Computed values

Crystal, Space group, Theory, Result
FNbO, "R-3, no. 148", r2SCAN, mass density 5.03 g/cm³; signed distance to the hull of all other phases (positive above) 80 meV atom⁻¹; E_coh 6.15 eV atom⁻¹; DOS(EF) 0.33 per eV per atom
Bi2CuCoO6, P1, r2SCAN+U+rVV10, mass density 8.41 g/cm³; signed distance to the hull of all other phases (positive above) 38 meV atom⁻¹